Simulation summary

r²SCAN predicts that Cu₃MnMg₂Sb₂As (space group Imm2) has a modulus of rigidity (G) of 41 GPa and a tensile modulus of 106 GPa.
PBE0, of the electrons alone, at long wavelengths gives TiZnRbOF₅ (space group Imma) an optical anisotropy Δn of 0.312 and a refraction index of 1.605.
r²SCAN+U predicts that CrF3 (space group Cmcm) has a cell volume per atom of 13.8 Å3/atom.
r²SCAN+D4 gives TiSiTe (space group P4/nmm) a cell volume per atom of 20.3 Å3/atom.
r²SCAN gives ZnCaAsP (space group C2/m) a formation energy from the elements of -0.80 eV per atom.
HSE06, on the structure from r²SCAN+rVV10, of the electrons alone, at long wavelengths gives IrAsS (space group Pbca) an optical birefringence from the HSE06 hybrid functional of 0.028 and a n (HSE06) of 3.543.
Boltzmann equation in the hybrid HSE06 predicts that CuMg4V3O12 (space group I-42d) (temperature: 300) has a mean relative phonon linewidth at room temperature (HSE06) of 19.0 %.
derived from Boltzmann transport at a constant relaxation time (r²SCAN's bands fitted to HSE06's, with spin-orbit coupling), and from Boltzmann transport with scattering in proportion to the density of states (r²SCAN's bands fitted to HSE06's, with spin-orbit coupling) predicts that Sc₂TeS (space group R3m) has an intrinsic (undoped) Seebeck coefficient S at room temperature (consensus of both models) of 0.0 μV K⁻¹.
PBEsol, with the gap widened to HSE06's gives CaAl2Si2-type BaMg2As2 (space group P-3m1) (carriers: holes) a high-frequency dielectric constant with the band gap corrected to the HSE06 value of 8.6 and a static relative permittivity εr with the bandgap opened to match HSE06 of 16.8.
r²SCAN+rVV10 gives KCsSb (space group Pnma) a ρ_calc of 3.88 g/cm³, an energy relative to competing phases of 15 meV atom⁻¹ and a cohesive energy of 2.09 eV per atom.
MPB, on r²SCAN+rVV10 with the gap of HSE06 gives orthorhombic perovskite silver niobium oxide (space group Pbcm) a minimum center-to-center spacing of two waveguides at a wavelength of 633 nm of 733 nm.
r²SCAN gives GaHSe (space group P4₂/mmc) a formation energy from the elements of -0.19 eV per atom.
r²SCAN gives Bi₂Mg₂Th(011̄2) (space group P3̄m1) a γ_surf of 0.43 J m-2.
r²SCAN gives Ca4Ti3O10 (space group Pbca) a high-frequency dielectric constant ε∞ (r2SCAN) of 5.07.
r²SCAN+rVV10 predicts that the (110) surface of TaWSi4 (space group P4/mmm) has an electron work function of 4.24 eV.
r²SCAN predicts that Sc₃SiSe₂ (space group C2/m) has a net magnetization of 0.00 μB per atom.